Computed values

Formula, System, Theory, Remark, Result
an N vacancy near the interface of Si3N4 on the polar faces of Al0.25Ga0.75N, "2.3 Å into the amorphous Si3N4 from interface 2, the N face, (000-1), of Al0.25Ga0.75N against Si3N4, at a site bonded to 3 Si", HISS, one site in one model; a metastable level in HSE06; the defect moves or rebonds away from this site; a nearby site is lower; a lower state of another sort isn't counted; not converged with the cell's size; the same calculation in HSE06 missed its lab check, (+2/+1) charge transition level above the VBM of Al0.25Ga0.75N 2.46 eV
oxygen vacancy (V_O) in the vicinity of the Al2O3/Al0.25Ga0.75N(0001) interface, "1.1 Å into the amorphous Al2O3 from interface 1, the Ga face, (0001), of Al0.25Ga0.75N against Al2O3, at a site bonded to 2 Al + 1 Ga", HISS, one site in one model; a metastable level in HSE06; the same calculation in HSE06 missed its lab check, (+1/0) charge transition level above the VBM of Al0.25Ga0.75N 3.25 eV
interstitial H near SiO2 on polar Al0.25Ga0.75N faces, "4.8 Å into the Al0.25Ga0.75N from interface 2, the N face, (000-1), of Al0.25Ga0.75N against SiO2, bonded to 1 N at charge +1, bonded to 2 Al + 1 Ga at charge -1", r2SCAN meta-GGA, one site in one model; a metastable level in HSE06; the same calculation in HSE06 missed its lab check, (0/-1) charge transition level above the VBM of Al0.25Ga0.75N 1.38 eV
N vacancy near the interface of Al0.25Ga0.75N strained in-plane to the GaN(0001) lattice, "0.9 Å into the GaN from interface 2, the N face, (000-1), of GaN against Al0.25Ga0.75N, at a site bonded to 1 Al + 3 Ga", HSE06 hybrid DFT, one site in one model; this method missed its lab check, (+1/0) charge transition level above the VBM of Al0.25Ga0.75N 3.39 eV; conduction band minimum of Al0.25Ga0.75N minus the (+1/0) charge transition level 0.33 eV